Relaxed structures from a DFT study of interstitial H in amorphous In-Ga-Zn oxide (In:Ga:Zn = 4:2:3)

They can include metastable forms and reference structures, such as a clean host or a free molecule. Learned potentials proposed many of the starting structures, and made any amorphous part.

A periodic cell (Ga16HIn32O96Zn24, charge +1), relaxed in r2SCAN:
169
Lattice="12.9054 0 0 0 12.9054 0 0 0 12.9054" pbc="T T T"
Zn 9.234 3.726 0.04
O 11.714 11.986 0.013
O 9.44 1.658 0.091
O 11.192 4.074 0.114
Ga 11.379 5.915 0.108
O 11.171 8.886 0.064
O 8.618 10.467 0.327
O 0.238 6.568 0.439
O 2.535 4.293 0.62
In 9.034 8.313 0.703
In 0.289 8.73 0.782
In 6.394 10.378 0.753
In 11.294 0.975 0.889
O 6.628 1.056 0.902
O 5.144 6.223 0.938
O 0.532 1.28 1.079
O 9.933 6.465 1.111
O 6.971 8.336 1.082
Zn 6.214 2.966 1.167
O 3.44 1.83 1.324
O 2.331 8.971 1.317
In 10.662 10.679 1.293
Ga 3.116 0.01 1.375
O 4.619 11.845 1.374
Zn 8.336 0.533 1.538
Zn 1.598 2.879 1.5
O 7.949 3.848 1.489
Zn 3.874 5.015 1.911
O 9.954 12.504 2.036
O 12.61 10.242 2.128
In 6.298 6.975 2.495
O 5.207 3.768 2.633
Zn 0.83 6.102 2.593
O 9.667 9.153 2.602
O 6.991 11.225 2.613
O 12.014 5.384 2.732
O 2.712 6.191 2.912
O 11.494 1.74 3.005
Ga 8.45 3.296 3.108
Zn 2.491 8.323 3.071
Ga 5.405 12.026 3.064
O 2.439 12.886 3.14
Zn 4.192 2.103 3.184
In 10.142 6.274 3.215
In 0.588 0.962 3.398
O 8.549 1.44 3.379
O 1.122 3.099 3.366
O 8.089 6.461 3.448
O 0.55 7.884 3.518
O 5.501 0.766 3.833
In 11.935 3.642 3.823
In 8.14 9.887 3.778
Ga 12.88 10.433 3.89
In 10.235 0.208 4.008
O 9.841 4.172 3.958
O 6.339 8.634 3.955
O 4.279 10.977 4.084
O 12.27 12.2 4.134
O 5.433 5.998 4.386
O 7.261 3.401 4.59
Zn 7.068 1.379 4.685
Ga 5.477 4.125 4.679
Ga 2.895 12.025 4.749
O 3.877 3.129 4.81
Zn 3.476 6.335 4.761
O 3.23 8.293 4.862
O 9.077 11.487 4.906
Ga 12.481 7.739 5.061
O 11.832 9.484 5.074
O 1.448 10.806 5.109
O 10.991 6.666 5.177
In 7.236 7.112 5.245
In 4.974 9.432 5.322
O 1.183 1.173 5.457
In 1.903 3.378 5.487
O 12.756 3.906 5.717
Zn 8.852 4.052 5.695
O 8.519 8.785 5.733
O 10.853 0.723 5.925
O 2.514 5.392 6.097
In 10.157 10.089 6.222
In 12.666 12.555 6.234
O 6.357 10.826 6.334
O 3.561 12.718 6.288
O 8.318 5.734 6.447
Zn 7.849 12.069 6.443
In 2.105 9.284 6.515
O 7.933 1.143 6.609
O 5.818 4.083 6.628
O 0.656 7.722 6.63
O 9.975 3.23 6.994
O 6.239 7.647 7.042
In 9.987 6.759 7.054
O 3.957 9.849 7.099
Zn 2.382 1.013 7.245
Ga 9.787 1.432 7.197
Zn 4.749 11.624 7.327
Ga 1.68 6.294 7.446
O 11.572 11.121 7.434
Zn 6.95 2.61 7.523
O 2.542 2.98 7.641
In 11.909 3.845 7.572
In 7.28 9.402 7.65
O 10.543 8.544 7.681
Zn 4.323 3.636 7.822
O 8.762 10.911 7.754
In 6.679 5.684 7.929
O 0.794 12.872 7.95
O 0.581 5.176 8.417
O 10.858 5.504 8.545
In 12.242 9.319 8.49
O 1.335 9.892 8.469
O 2.77 7.145 8.674
O 10.46 0.768 8.781
O 5.525 2.185 8.839
O 7.762 3.912 8.805
Zn 10.231 11.585 8.921
O 2.998 0.609 9.128
O 12.633 2.635 9.095
O 8.149 6.727 9.136
O 5.462 11.979 9.077
O 5.168 4.923 9.163
Zn 12.455 0.729 9.268
In 1.994 11.734 9.369
Ga 4.738 0.674 9.561
In 1.615 3.318 9.574
Ga 12.295 5.994 9.762
O 12.881 7.723 9.817
O 6.87 9.452 9.776
In 9.243 5.051 9.981
Zn 3.9 6.099 9.968
In 1.982 8.54 10.117
O 11.157 10.05 10.153
In 6.411 3.469 10.382
O 3.235 10.354 10.446
O 10.188 3.27 10.536
Ga 7.329 7.737 10.457
Zn 5.218 10.546 10.453
O 9.334 12.151 10.549
O 0.436 12.422 10.612
O 2.963 4.425 10.72
In 9.779 1.203 10.859
O 0.154 4.685 10.971
Zn 10.831 8.336 11.079
O 7.49 1.628 11.16
O 10.888 6.324 11.16
O 5.888 6.883 11.164
In 8.343 10.552 11.168
O 4.706 1.062 11.39
O 1.741 2.097 11.434
Ga 11.831 3.337 11.398
O 8.769 8.41 11.417
O 2.972 7.172 11.494
Zn 12.332 10.908 11.472
O 7.952 4.665 11.647
O 11.932 1.519 11.682
O 0.968 9.596 11.825
O 6.492 11.563 11.804
H 7.86 1.972 12
Ga 0.835 0.613 12.131
In 1.737 5.594 12.127
Ga 6.231 0.434 12.154
In 3.558 2.783 12.179
O 5.48 3.645 12.303
Zn 6.379 5.467 12.486
Zn 4.643 7.666 12.537
O 4.818 9.559 12.487
In 2.855 10.313 12.65
O 2.172 12.287 12.858

A periodic cell (Ga16HIn32O96Zn24, charge +1), relaxed in HSE06:
169
Lattice="12.9054 0 0 0 12.9054 0 0 0 12.9054" pbc="T T T"
Zn 9.228 3.719 0.037
O 11.682 11.983 0.004
O 9.47 1.656 0.079
O 11.175 4.106 0.097
Ga 11.368 5.942 0.089
O 11.163 8.907 0.06
O 8.596 10.484 0.325
O 0.228 6.579 0.432
O 2.528 4.296 0.609
In 9.032 8.339 0.713
In 0.271 8.747 0.779
In 6.383 10.372 0.764
In 11.316 0.962 0.884
O 6.649 1.068 0.89
O 5.167 6.236 0.961
O 0.534 1.279 1.063
O 9.954 6.507 1.126
O 6.982 8.345 1.104
Zn 6.219 2.977 1.163
O 3.434 1.833 1.324
O 2.296 8.993 1.315
In 10.647 10.692 1.293
Ga 3.111 0.015 1.38
O 4.631 11.886 1.379
Zn 8.364 0.567 1.53
Zn 1.611 2.871 1.514
O 7.965 3.831 1.505
Zn 3.88 5.026 1.903
O 9.973 12.521 2.041
O 12.584 10.243 2.134
In 6.322 6.98 2.509
O 5.206 3.767 2.635
Zn 0.815 6.106 2.577
O 9.651 9.205 2.586
O 6.97 11.197 2.624
O 12.013 5.351 2.743
O 2.704 6.187 2.908
O 11.517 1.733 3.011
Ga 8.456 3.29 3.125
Zn 2.472 8.307 3.061
Ga 5.411 12.043 3.061
O 2.425 12.887 3.143
Zn 4.207 2.11 3.195
In 10.148 6.232 3.213
In 0.594 0.966 3.424
O 8.563 1.439 3.389
O 1.129 3.083 3.378
O 8.107 6.473 3.463
O 0.535 7.872 3.502
O 5.513 0.77 3.843
In 11.949 3.625 3.836
In 8.139 9.892 3.784
Ga 12.867 10.443 3.889
In 10.243 0.205 4.008
O 9.851 4.156 3.966
O 6.347 8.624 3.971
O 4.287 10.986 4.069
O 12.28 12.208 4.16
O 5.45 5.996 4.392
O 7.266 3.402 4.598
Zn 7.081 1.385 4.692
Ga 5.483 4.131 4.689
Ga 2.889 12.002 4.735
O 3.878 3.148 4.816
Zn 3.477 6.335 4.754
O 3.242 8.295 4.843
O 9.085 11.485 4.905
Ga 12.48 7.745 5.048
O 11.825 9.481 5.061
O 1.461 10.77 5.072
O 10.997 6.667 5.163
In 7.249 7.116 5.258
In 4.968 9.446 5.291
O 1.16 1.189 5.478
In 1.909 3.382 5.503
O 12.761 3.897 5.722
Zn 8.863 4.061 5.705
O 8.515 8.8 5.719
O 10.835 0.725 5.923
O 2.512 5.391 6.097
In 10.157 10.075 6.215
O 6.352 10.817 6.337
In 12.637 12.58 6.251
O 3.538 12.696 6.274
Zn 7.861 12.048 6.446
O 8.338 5.745 6.459
In 2.11 9.28 6.493
O 7.935 1.132 6.624
O 5.833 4.079 6.639
O 0.679 7.72 6.598
O 9.988 3.223 6.997
In 10.02 6.745 7.041
O 6.282 7.626 7.067
O 3.958 9.83 7.066
Zn 2.37 0.997 7.245
Ga 9.785 1.432 7.206
Zn 4.735 11.611 7.32
Ga 1.676 6.297 7.44
O 11.563 11.114 7.414
Zn 6.94 2.593 7.541
In 11.914 3.846 7.57
O 10.578 8.526 7.65
In 7.265 9.402 7.646
O 2.552 2.974 7.655
O 8.762 10.877 7.749
Zn 4.337 3.635 7.838
In 6.698 5.672 7.943
O 0.779 12.854 7.954
O 0.572 5.184 8.409
O 10.856 5.497 8.544
In 12.244 9.331 8.483
O 1.335 9.884 8.454
O 2.759 7.139 8.675
O 10.462 0.758 8.784
O 7.763 3.9 8.814
O 5.522 2.18 8.861
Zn 10.216 11.571 8.918
O 3.005 0.556 9.108
O 12.649 2.641 9.07
O 5.451 11.977 9.072
O 5.187 4.925 9.178
O 8.145 6.702 9.174
Zn 12.465 0.741 9.28
In 1.977 11.716 9.369
Ga 4.729 0.666 9.567
In 1.608 3.336 9.568
Ga 12.289 6.003 9.755
O 12.886 7.725 9.786
O 6.869 9.453 9.771
In 9.24 5.034 9.98
Zn 3.886 6.089 9.959
In 1.973 8.53 10.11
O 11.169 10.059 10.134
In 6.422 3.456 10.389
O 3.219 10.337 10.446
Zn 5.206 10.549 10.445
O 10.188 3.26 10.527
Ga 7.333 7.747 10.462
O 9.312 12.152 10.543
O 0.45 12.427 10.622
O 2.943 4.431 10.716
In 9.791 1.192 10.858
O 0.142 4.694 10.968
O 10.886 6.344 11.149
Zn 10.805 8.361 11.079
O 7.492 1.615 11.168
O 5.897 6.906 11.184
In 8.312 10.573 11.181
O 4.706 1.071 11.389
O 1.766 2.095 11.41
Ga 11.817 3.349 11.404
O 8.757 8.441 11.426
O 2.955 7.166 11.494
Zn 12.334 10.914 11.472
O 7.95 4.649 11.641
O 11.943 1.532 11.673
O 0.959 9.589 11.819
O 6.466 11.56 11.815
H 7.872 1.939 12.006
Ga 0.861 0.628 12.124
In 1.726 5.594 12.126
Ga 6.218 0.432 12.162
In 3.556 2.795 12.178
O 5.474 3.648 12.292
Zn 6.371 5.474 12.471
Zn 4.635 7.668 12.54
O 4.791 9.565 12.53
In 2.831 10.306 12.643
O 2.177 12.281 12.865
